We ran r²SCAN+rVV10 on the reaction [C5H7O2]* + MoOCl4 → Cl* + [C5H7O2]MoOCl3* at a full inhibitor layer of acetylacetone (enol) (bound by Hacac → C5H7O2* + ½ H2; 2.7 per nm²) on bare W(110) (1.48 nm² cell) (remark: other bonds change too) and found that its Bader charge of the reacting W atom at the transition state is 0.25 e, its Bader charge of the reacting O atom at the transition state is -1.15 e, its Bader charge of the reacting Mo atom at the transition state is 2.00 e and its Bader charge of the reacting Cl atom at the transition state is -0.64 e.